[r²SCAN on r²SCAN+rVV10 geometries] organosilicate glass (SiCOH) with one methyl group to three Si (modelled as Si30C10O55H30), reaction Si-CH3 + H2S → Si-SH + CH4 of one molecule with one Si-CH3 bond, at one 1.84 Å bond picked for a low product, with the attacked Si bonded to 3 O and 1 C, and the leaving C to 3 H and 1 Si at angles of 110°, 111° and 112° to the bond (remark: the same calculation in r2SCAN+rVV10 missed its lab check on reaction energies; the glass is a bond-switching model): ΔE_rxn (vs. free molecule + empty glass, by-product removed to the gas phase, negative = favourable) = -0.64 eV
[r²SCAN] amorphous Ga2O3, O atom (bonded to 3 Ga; 2.80 Å from the defect) at interstitial H (charge -1; as a hydroxyl; nearest metals Ga at 2.4 Å, Ga at 2.4 Å, Ga at 2.5 Å, Ga at 3.0 Å and Ga at 3.2 Å) (remark: not checked against measurements; a learned potential made the glass; metals trap two of the electrons; without the cell's charged background, about 0.2 eV higher per unit of positive charge; with the core hole its sign may differ): ΔEB(O 1s, initial state) with respect to the pristine-film O average = 0.07 eV, initial-state O 1s core-level shift (CLS) from the same atom's binding energy in the pristine structure = -0.07 eV
[r²SCAN molecular dynamics] Ru(0001) without adsorbates, one impact of a neutral 5 eV Cl atom, incident perpendicular to a 0 K slab, targeted 0.1 Å from the uppermost Ru atom, undeflected path passing 0.10 Å from a top Ru atom and 1.48 Å from one 2.0 Å below the top (remark: not checked against measurements; one trajectory, not a mean): relaxed depth of the retained Cl under the host's uppermost atom, negative when above = -2.0 Å, number of the slab's original bonds that stay broken between surviving atoms after relaxing = 0.00
[rev-vdW-DF2] SiH2Cl2* → SiH2Cl* + Cl* on the Si-terminated CoSi2(111) surface with 0.7 iPr-DAD/nm² preadsorbed, 1.49 nm² cell, iPr-dad: 1,4-diisopropyl-1,4-diazabutadiene (remark: this method missed its lab check on clean surfaces' barriers): ETS − EIS, with the adsorbed reactant as initial state = 0.58 eV, ETS − E(separately adsorbed products) = 1.47 eV, transition-state energy referenced to the vapour-phase reactant = 0.14 eV
[r²SCAN+rVV10] α-cristobalite SiO2(101) with a single-silanol density of 4.9 nm⁻², loss peak (mostly the O-H stretch of weakly hydrogen-bonded OH bonded to Si; the lower in wavenumber of 2 such) in the infrared difference spectrum (after less before, reacting groups only, field normal to the surface, 20 cm-1 line width) of the step O-H* + Si(nPr)Cl3 → O-Si(nPr)Cl2* + HCl, in-plane cell area of 1.6 nm² (remark: not checked against measurements; the product may have lower forms): decrease in IR intensity per cell (single-line equivalent, matched by peak height) = 18 km/mol
[rev-vdW-DF2] bare Ta(110), ordered monolayer of the carboxylic acid C5H10O2 (R-COOH → RCOO* + ½ H2, R = butyl) (remark: this kind of calculation missed its lab check; at one density or more, a carboxylate has bent over, and binds through its carbon too): SAM packing density with the lowest energy per adsorbate (3.72 vs 4.35 vs 5.21) = 3.72 molecules/nm²
[r²SCAN+rVV10] bare m-ZrO2(001) + 2.8 HCl(ads)/nm² in a rearranged geometry, surface area of 1.07 nm² per cell (remark: a rebuilt layer, which a real surface needn't reach; from a provisional projection): average ICOHP of the Cl-Zr bonds for added Cl coordinated to 2 Zr = -2.90 eV, average covalent bond order ICOBI between Cl and Zr for newly added Cl bonded to 2 Zr = 0.45
[rev-vdW-DF2] MeCp-precovered Ir(111) (1.9 ligands/nm²) with adsorbed CH2CH2I, in-plane cell area 1.61 nm²: d_min(C–Ir), adsorbate C to surface Ir = 2.13 Å, d_min(I–Ir), adsorbate I to surface Ir = 2.67 Å, maximum C-H bond length within the adsorbate = 1.11 Å, internal C-C bond length of the adsorbate = 1.50 Å, d(C–I) in the adsorbate = 2.22 Å